Simulation summary

second intermediate in the aqueous cleavage of the Si-P bond of SiF3-PH2 (a cluster model of phosphorus-doped silicon) by F⁻, 3 further explicit waters, etchant at 1 mol/L, associative path; at this point: adduct by ωB97M-V/SMD//B3LYP-D4 → Si–P(leaving group) Wiberg bond index 0.76, central Si atomic charge (IAO) 1.77 e, leaving-phosphorus IAO charge -0.32 e, Wiberg bond index (WBI) for the new Si-O bond 0.35